Ca2P2S6 in P21/c / DFT-r2SCAN / elastic modulus c44 26.6 GPa / elastic modulus c55 22.5 GPa / elastic modulus c66 22.2 GPa / elastic modulus c15 0.0 GPa / elastic modulus c25 -1.5 GPa / elastic modulus c35 0.7 GPa
CaZrS3 in Pnma / DFT-r2SCAN / elastic modulus c44 32.6 GPa / elastic modulus c55 35.5 GPa / elastic modulus c66 51.3 GPa
ZrNb2B4 in Immm / DFT-r2SCAN / elastic modulus c44 234 GPa / elastic modulus c55 209 GPa / elastic modulus c66 259 GPa
CaZrMn4Si4 in P4/mmm / DFT-r2SCAN / elastic modulus c11 205 GPa / elastic modulus c12 109 GPa / elastic modulus c13 76.1 GPa / elastic modulus c33 218 GPa / elastic modulus c44 99.3 GPa / elastic modulus c66 115 GPa
LaMn3Ga4O12 in Im-3 / r2SCAN+U / elastic modulus c11 352 GPa / elastic modulus c12 142 GPa / elastic modulus c44 112 GPa
MgFeP2O7 in P-1 / r2SCAN+U / elastic modulus c45 -12.7 GPa / elastic modulus c46 1.4 GPa / elastic modulus c56 -2.0 GPa
Zn2MnSbO6 in P1 / r2SCAN+U / elastic modulus c24 25.8 GPa / elastic modulus c25 -5.4 GPa / elastic modulus c26 9.7 GPa / elastic modulus c34 27.8 GPa / elastic modulus c35 -12.5 GPa / elastic modulus c36 1.1 GPa
Sc5GaTe4 in I4/m / DFT-r2SCAN / elastic modulus c16 10.6 GPa
CaNi2(P2O7)2 in P1 / r2SCAN+U / elastic modulus c45 4.8 GPa / elastic modulus c46 5.3 GPa / elastic modulus c56 -4.8 GPa
SrPt8P2 in C2/m / DFT-r2SCAN / elastic modulus c46 -3.6 GPa
Pb(SCN)Cl in Pnma / DFT-r2SCAN / elastic modulus c44 16.8 GPa / elastic modulus c55 12.8 GPa / elastic modulus c66 16.9 GPa
Mg4Ag2Ga5 in P2/m / DFT-r2SCAN / elastic modulus c46 0.4 GPa